{"compound": "GaSb", "space_group": "#216", "system": "(111) equi-biaxial tensile straining with free Poisson relaxation perpendicular to the plane", "method": "PBEsol", "remark": "not checked against measurements", "ideal biaxial strength (first peak of the true stress) [GPa]": 9.15, "engineering biaxial strain at the peak stress [%]": 20}
{"compound": "NbN", "space_group": "#225", "system": "(111) equi-biaxial tensile straining with free Poisson relaxation perpendicular to the plane", "method": "r2SCAN", "remark": "not checked against measurements; in r2SCAN the structure is unstable, or nearly so, even before it's strained; earlier instabilities weren't tested", "ideal biaxial strength (first peak of the true stress) [GPa]": 35.1, "engineering biaxial strain at the peak stress [%]": 12.9, "ratio of the ideal strength to the biaxial modulus": 0.113}